1. Ga3CdSr (I-4m2), (112) face: r2SCAN (remark: on (112), next to Cd, Ga and Sr) r2SCAN energy of H2 fragments coadsorbed on neighboring sites -0.47 eV
2. BeCdS2 (Pna2_1), (010) face: r2SCAN+rVV10 electron affinity Eea calculated with a semilocal XC functional 3.32 eV, ionization energy (IE) calculated with a semilocal XC functional 6.44 eV
3. Zn2TeO5 (C2/c), (100) face: HSE06, as a correction to r2SCAN+rVV10 IP_HSE06 8.50 eV, HSE06 electron affinity 5.13 eV
4. Ag40GeSi7O32 (Cm): HSEsol computed SOC-corrected band gap 1.64 eV, D_calc 7.63 g cm⁻³, formation energy with respect to competing phases 14 meV atom⁻¹
5. YInN2 (Pna21), (210) surface: r2SCAN surface energy 1.43 J/m^2
6. Al2CaO4 (Pna2_1): HSE06 computed smallest direct band-gap energy Eg,dir 6.24 eV
7. Cu4Ge (I4/m), (100) surface: r2SCAN surface energy 1.45 J/m^2
8. CdPt2H2 (I4/mmm): r2SCAN heat of formation -0.02 eV atom⁻¹
9. gahnite (Al2ZnO4): r2SCAN heat of formation -2.90 eV atom⁻¹; vs observed: formation enthalpy = -2067 kJ/mol (cubic)
10. SnPtNd (Pnma): r2SCAN average formation energy E_f for a vacancy set 1.73 eV
11. CdCuAgSiTe4 (I-4): r2SCAN cell volume per atom 29.6 Å3/atom
12. Pt3PbP (P4/nmm): r2SCAN heat of formation -0.36 eV atom⁻¹